Simulation summary

Compound; Space group; System; Functional; Remark; Result; expt.
tetragonal diruthenium trisilicide(113) surface; -; -; DFT (r2SCAN); may be polar; specific surface energy 2.11 J m⁻²; -
perovskite YTiO₃; -; -; Boltzmann equation in r²SCAN+U; -; "relative contribution of phonon coherences to the lattice thermal conductivity at room temperature (BTE, r2SCAN+U) 8.67 %; mean fractional linewidth ⟨Γ/ω⟩ at room temperature from the r2SCAN+U phonon Boltzmann equation 1.95 %"; -
Lu₅Ge₄; Cmce; -; DFT (r2SCAN); -; "shear elastic modulus 34 GPa; E 89 GPa"; -
ZrRhCu₂(100) surface; Pmmn; -; r²SCAN+rVV10; -; specific surface energy 2.23 J m⁻²; -
LaCoN3; C2/m; -; strained cells' levels (r²SCAN, without spin-orbit coupling); -; deformation potential Ξ of the conduction band 1.2 eV; -
tetragonal Na₂ZnSnS₄; -; -; DD-RSH-CAM with spin-orbit coupling; -; calculated bandgap energy 4.09 eV; band gap 3.1 eV (tetragonal)
MgV₄O₁₀; P1̄; temperature: 300; Boltzmann equation in PET-OMat, on a structure that the potential relaxed and DFT didn't; without scattering by spins; "lattice thermal conductivity along the b axis at room temperature from the Boltzmann transport equation with a machine-learning potential 6.92 W m⁻¹ K⁻¹; c-axis κ_lat at room temperature from Boltzmann transport with a machine-learned force field 6.36 W m⁻¹ K⁻¹"; -
Zr2CAs; P63/mmc; (10-12) surface; DFT (r2SCAN); -; specific surface energy 1.81 J m⁻²; -
Fe₉O₁₀; P1̄; -; r²SCAN+U; -; minimum optical phonon frequency at q = 0 119 cm^-1; -
β-NaFeO2-type magnesium silicon nitride; -; -; r²SCAN+rVV10; -; "ρ 3.17 g/cm3; decomposition energy (negative if stable) -216 meV atom⁻¹; cohesive energy per atom 5.48 eV/atom"; density 3140 kg/m³ (ceramic, 300 K)
AuSi; Pnma; -; DFT (r2SCAN); -; calculated bandgap energy 0.00 eV; -
Ag2SiS3; P21/c; -; DFT (r2SCAN); -; ΔH_f -0.47 eV/atom; -
SrLaO2(O2); Cm; (001) surface; DFT (r2SCAN); may be polar; specific surface energy 0.53 J m⁻²; -
stannite-type CZGSe; -; -; hybrid DFT (HSE06); -; calculated bandgap energy 0.88 eV; Cu2ZnGeSe4 (phase not stated): band gap 1.57 eV (300 K, direct, average or recommended value)
tetragonal Fe2B; I4/mcm; -; Meep, on r²SCAN; -; "contrast for dense lines and spaces on the mask 94.9 %; reticle-induced offset in best focus between two pitches 7.4 nm"; -
Tl₂HfTe₃(001) surface; P2₁/m; -; DFT (r2SCAN); -; ionization energy 3.95 eV; -